| Compound | Symmetry | Case | Method | Remark | Result |
|---|---|---|---|---|---|
| VSe | P63/mmc | +2% strain applied along the [0001] axis | DFT (r2SCAN) | not the ground state | strain averaged over the two transverse directions -0.540 % |
| InAgMg2S4 | I-42m | - | r2SCAN+D4 | - | lowest zone-center optical phonon frequency (negative if imaginary) 58.21 1/cm; orientationally averaged electronic relative permittivity εr,∞ 4.833; isotropically averaged refractive index n(λ → ∞) 2.198; linear birefringence (e-ray index minus o-ray index) -0.032 |
| GeSi4C5 | I-4 | - | DFT (PBEsol) | - | heat of formation -0.14 eV atom⁻¹ |
| Co3Cr | Pm-3m | - | DFT (PBEsol) | without LO-TO splitting | highest-frequency Γ mode without LO–TO splitting 270 1/cm |
| In2S2Se | Imm2 | - | PET-OMAD-S+D3(BJ) (machine-learned potential) | - | heat of formation -0.55 eV atom⁻¹ |
| ZnGaLa | C2/m | - | DFT-LDA | - | electronic density of states near the Fermi level (within about 0.2 eV) 0.532 states/eV per atom |
| InGa3N4 | I-42m | - | DFT (PBEsol) | doubtful | low-frequency dielectric constant 11.7 |
| CdHg3SeTe3 | R3m | - | DFT-LDA | - | calculated VBM–CBM gap 0.00 eV |